Calculated properties

Crystal  Case  Functional  Remark  a_iso for ⁶⁹Ga [MHz]  Gallium-69 principal hyperfine value of least magnitude [MHz]  ⁶⁹Ga hyperfine principal value (intermediate in magnitude) [MHz]  Largest-magnitude principal value of the ⁶⁹Ga hyperfine tensor [MHz]
amorphous InGaZnO4 quenched at 3 K/ps  Ga atom (neighbours O at 1.80 and 1.85 Å; H at 1.68 Å; nearest metal Zn at 2.77 Å; 1.66 Å from the defect) with the most spin in its sphere at an O vacancy holding one H (charge 0; as H on metal; the missing O was bonded to 2 In and 1 Ga; nearest metals Ga at 1.7 Å, In at 2.0 Å, In at 2.4 Å, Ga at 3.3 Å and Zn at 3.4 Å)  HSE06 on r2SCAN geometries  not checked against measurements; a learned potential made the glass; it may ionize in a larger cell; this method's Ga and In couplings were 30 to 70% too small in two measured radicals; the isotropic part lacks core polarization; this form is never the stable one in HSE06  2112  2036  2042  2257